According to r²SCAN, an O atom (bonded to 2 In and 1 Ga; 3.32 Å from the defect) at an O vacancy (charge +2; the missing O was bonded to 3 In and 1 Ga; nearest metals In at 2.1 Å, In at 2.5 Å, In at 2.5 Å, Ga at 2.8 Å and Ga at 3.7 Å) in amorphous In-Ga-Zn oxide (In:Ga:Zn = 3:2:1) (remark: not checked against measurements; a learned potential made the glass; without the cell's charged background, about 0.2 eV higher per unit of positive charge; with the core hole its sign may differ) has an initial-state chemical shift of the O 1s binding energy from its mean in the defect-free film of -0.26 eV and a defect-induced initial-state shift in the O 1s binding energy of the same atom of 0.02 eV.
According to r²SCAN, an O atom (bonded to 2 In, 1 Ga and 1 Zn; 3.23 Å from the defect) at interstitial H (charge +1; as a hydroxyl; nearest metals Zn at 2.3 Å, In at 2.6 Å, In at 2.6 Å, Zn at 2.6 Å and In at 3.0 Å) in non-crystalline In–Ga–Zn oxide with [In]:[Ga]:[Zn] = 4:2:3 (remark: not checked against measurements; a learned potential made the glass; the structure isn't a minimum in HSE06; includes a lasting rearrangement of the glass; without the cell's charged background, about 0.2 eV higher per unit of positive charge; with the core hole its sign may differ) has an initial-state chemical shift of the O 1s binding energy from its mean in the defect-free film of 0.21 eV and a defect-induced initial-state shift in the O 1s binding energy of the same atom of 0.02 eV.